[r²SCAN] baddeleyite-type HfO₂, In_Hf-Nb_Hf complex, in the q = 0 charge state: Bader charge of one O atom 1.2 Å from the defect center = -1.19 e, Bader charge of one O atom 1.4 Å from the defect center = -1.31 e, Bader charge of one O atom 2.5 Å from the defect center = -1.28 e, Bader charge of one O atom 2.7 Å from the defect center = -1.31 e, Bader charge of one O atom 2.8 Å from the defect center = -1.33 e, Bader charge of one O atom 2.9 Å from the defect center = -1.31 e
[r2SCAN+rVV10] m-Hf₀.₅Zr₀.₅O₂ (space group P21/c) with substitutional Al at 6.25% of cation sites and Cl at 3.12% of anion sites, unstressed, disorder represented by a single Hf₁₅Zr₁₅Al₂O₆₂Cl₂ quasirandom cell: density = 7.639 g/cc, effective polar phonon frequency = 338 1/cm
[harmonic transition-state theory on RPBE//rev-vdW-DF2] (CH₃)₃CNH₂* decomposition to CH₃C(CH₂)(CH₃)NH₂* and H* on the (110) face of molybdenum carrying 2.3 acetylacetonate groups per square nanometer, 1.75 nm² cell, acac: acetylacetonate (remark: the layer has a lower arrangement that the search missed; may be too fast, as any rise to the separated fragments isn't counted; the reactant is unbound in this method, so this means little): log10 of the rate constant of the forward reaction in s⁻¹ at 200 °C = 3.0, log10 of the rate constant of the forward reaction in s⁻¹ at 300 °C = 4.7, log10 of the rate constant of the forward reaction in s⁻¹ at 400 °C = 5.9
[ωB97M-V//r2SCAN+rVV10] MoOCl₄(ads) on bare monoclinic-phase ZrO₂(1̄11), molecular adsorbate, areal density 0.75 nm⁻² (remark: not checked against measurements; partly dissociated, with a bond stretched by over 18%): adsorption energy, negative when adsorption is favourable = -3.26 eV
[optB88-vdW//rev-vdW-DF2] reaction Zr(CH3O)(MeCp)(CH3)* → Zr(CH3O)(CH3)* + (MeCp)* on Al-terminated D023-ZrAl3(110) (remark: the same calculation in rev-vdW-DF2 missed its lab check; the barrier may be too low, as DFT didn't follow the whole path; a much lower path may exist): E_a from the adsorbed reactant = 1.43 eV
[r²SCAN] amorphous InGaZnO_x (In/Ga/Zn molar ratio 3/1/1), In atom (bonded to 5 O; 2.69 Å from the defect) at an O vacancy holding two H (charge +2; as one H on metal and a hydroxyl; the missing O was bonded to 2 In and 1 Ga; nearest metals Ga at 1.7 Å, In at 2.3 Å, In at 2.9 Å, In at 3.3 Å and Zn at 3.4 Å) (remark: not checked against measurements; a learned potential made the glass; includes a lasting rearrangement of the glass; without the cell's charged background, about 0.2 eV higher per unit of positive charge; with the core hole its sign may differ): In 1s binding energy shift without final-state effects, relative to the In average in the defect-free film = 0.59 eV, ΔE_B(In 1s, initial state) with respect to the same site in the defect-free cell = 0.28 eV
[one-shot HSE06 on r2SCAN+rVV10 orbitals and geometries] 6-cation-layer (0001) free-standing slab of La₂O₃ in the hexagonal P-3m1 phase, 3.9 × 3.9 × 6.1 Å indexing cell, p(2×2), bare, 2 Sr_La with 1 V_O per 53 Å² cell, dopants in the sub-surface cation layer (remark: not checked against measurements; the k-mesh can miss a band edge): ionisation energy I for the face near the dopant sites = 6.36 eV, IP (far surface) = 6.18 eV, electron affinity (EA) at the face closest to the dopants = 1.56 eV, surface electron affinity on the side of the slab furthest from the dopant atoms = 1.38 eV, theoretical E_g (counting any surface states) = 4.80 eV
[r²SCAN] alpha-quartz O₂Si in P3₂21, C_Si-Liᵢ complex, minimum-energy configuration at every charge state (remark: not checked against measurements): relaxation volume for q = +1, E_F at the VBM = -25.0 Å^3, relaxation volume (charge state +1, electron reservoir at the CBM) = -10.1 Å^3, dE_f/dε_∥ ((001) biaxial strain, tension positive, charge state +1, E_F = E_VBM) = 95 meV/%, strain derivative of the defect formation energy for uniaxial stress along [100] (tensile strain positive), charge state +1, E_F at the VBM, minimum over defect orientations = 15 meV/%, max. dE_f/dε over orientations (uniaxial stress ∥ [100], tensile ε > 0, q = +1, E_F = E_VBM) = 52 meV/%
[rev-vdW-DF2] Al(acac)Cl adsorbed on Al/Cu-terminated η2-CuAl(001) (axes b < c < a), acac: acetylacetonate: maximum C-O bond length within the adsorbate = 1.51 angstrom, d_Al–Cl of the adsorbed species = 2.12 angstrom
[r2SCAN+rVV10] clean (111) surface of aluminum, surface Al atom (bonded to 8 Al, and to Pt of the adsorbate; level with the adsorbate-free surface's top heavy atom) beside reacted Pt(MeCp)Me3 (split into C3H9Pt (on Al) and C6H7 (on Al)), θ = 0.91 nm⁻² (remark: other products may be lower): shortest Al-Al bond distance = 2.76 angstrom, d_max(Al–Al) = 2.98 angstrom, Al–Pt(ads) bond length = 2.53 angstrom
[LAK on r2SCAN geometries] amorphous In-Ga-Zn oxide (In:Ga:Zn = 2:1:1), O atom (neighbours Ga at 1.93 Å (which has 4 O), Zn at 1.95 Å (4 O), In at 2.14 Å (6 O); 2.53 Å from the defect) at an O vacancy holding one H (charge -1; as H on metal; the missing O was bonded to 1 In, 1 Ga and 1 Zn; nearest metals Zn at 1.5 Å, Ga at 1.8 Å, In at 2.0 Å, Ga at 2.7 Å and Zn at 3.5 Å) (remark: such values missed their lab check; a learned potential made the glass; the structure isn't a minimum in HSE06; it may ionize in a larger cell; metals trap two of the electrons, and in HSE06 such forms are almost never as stable as charge +1): nuclear quadrupole coupling constant C_Q of ¹⁷O = 4.03 MHz, EFG asymmetry parameter η = 0.37
[PBEsol on r2SCAN geometries] additional sodium atom in the amorphous TiN matrix, inserted into the largest voids, then relaxed, average over sites (remark: the same calculation in r2SCAN missed its lab check; a learned potential made the glass; the glass settled further at some sites; an estimate, as the glass settled further at some sites; single hops understate the barrier to diffusion): solution energy at the transition state of the lowest-barrier hop (bulk Na reference) = 2.98 eV
[HSE] ordered Hf₀.₅Zr₀.₅O₂ in Pc, N_O-W_Hf complex, polar orthorhombic phase, Hf and Zr in alternate (001) planes, charge -1, spin 1, on the O site with 2 Hf and 2 Zr at a mean 2.19 Å, about C1 symmetry, nucleus: W with 1 N at 2.05 Å and 6 O at 2.06 to 2.30 Å, part of the defect and with the most spin (remark: transition-metal guests' couplings missed their lab check; much of the isotropic part may be the PAW potential's error; the PAW potential made test molecules' isotropic parts too large; the orbital term is left out, and may be large; the isotropic part lacks core polarization; in a test radical the isotropic part was over 25% off the all-electron value): isotropic hyperfine parameter a for ¹⁸³W = -181 MHz
[GGA-PBEsol] 2D NbOI₂ (monolayer, NbOI₂ prototype), unpolarized state clamped to the polar lattice, +1% equibiaxial strain (remark: not checked against measurements): E − E_polar = 17.44 meV per 8-atom cell
[r2SCAN+rVV10] isolated Co adatom on Cu(111) with 25% Ti in the top layer (remark: functionals disagree on its spin; the added element's arrangement is assumed): closest Ti separation at the diffusion saddle point (lowest-barrier hop) = 2.14 angstrom, height h at the TS of the most favorable hop, above the top atom of the clean surface = 1.54 angstrom, Bader charge at the transition state of the lowest-barrier hop = -0.11 e, absolute Hirshfeld spin moment of the adatom at the saddle point of the easiest hop = 1.68 μB
[G0W0@ωB97X-D3(BJ)//ωB97X-D3(BJ)] gaseous InH2(NEtMe), name: (ethylmethylamido)dihydridoindium (remark: not checked against measurements): binding energy of the occupied level numbered 8 from the HOMO, degenerate sets counted once = 14.3 eV, binding energy of the occupied level numbered 9 from the HOMO, degenerate sets counted once = 15.4 eV, binding energy of the occupied level numbered 10 from the HOMO, degenerate sets counted once = 15.4 eV, binding energy of the occupied level numbered 11 from the HOMO, degenerate sets counted once = 15.8 eV, binding energy of the occupied level numbered 12 from the HOMO, degenerate sets counted once = 19.2 eV, binding energy of the occupied level numbered 13 from the HOMO, degenerate sets counted once = 21.2 eV